Ru by isotropic Eliashberg theory in r2SCAN => isotropic Eliashberg Tc (r2SCAN, SOC-corrected where applicable) 1.4 K
GaV3C [Cmcm] by isotropic Eliashberg theory in r2SCAN => isotropic Eliashberg Tc (r2SCAN, SOC-corrected where applicable) 1.8 K
Al3Pd2Sm [P6/mmm] by isotropic Eliashberg theory in r2SCAN => isotropic Eliashberg Tc (r2SCAN, SOC-corrected where applicable) 0.4 K
W5Ta3 [R-3m], spin-orbit: if heavy by Eliashberg theory (on r2SCAN's linear response, with PBEsol's spin-orbit correction) => isotropic Eliashberg Tc (r2SCAN, SOC-corrected where applicable) 0.0 K, Tc (anisotropic Eliashberg, r2SCAN, any SOC correction included) 0.0 K, λe-ph 0.22, electron-phonon-coupling-weighted log-average phonon energy 17.3 meV, Sommerfeld coefficient γ (r2SCAN, SOC-corrected where applicable) 10.74 mJ/(mol K²), r2SCAN λ⟨ω²⟩ with spin-orbit correction where applied 81 meV²